DFT results

According to r²SCAN, cubic Nb$_{6}$WAl [Pm$\bar{3}$] has an electronic density of states near the Fermi level (within about 0.4 eV) of 0.794 states/eV per atom.
At the r²SCAN level, Zn substituting for Mg (next to 1 Al, 4 Cu and 8 Mg) in Mg2CuAl [P4mm] (1 in 16) shows a substitution energy E$_{sub}$ of 0.06 eV.
According to HSE12s, monoclinic Cs$_{3}$RbCd$_{2}$Pb$_{2}$ [Pm] (remark: doubtful: it includes the strain energy of another functional's geometry) has an alloy formation enthalpy from the Cmcm parent compounds Cs$_{2}$CdPb and Rb$_{2}$CdPb of 0.030 meV atom⁻¹.
According to r2SCAN+SOC, the (001) surface of LiLaGe2 [Pnma] (16.2 Å film) has an electronic density of states near the Fermi level (within about 0.2 eV) of 0.228 states/eV per atom.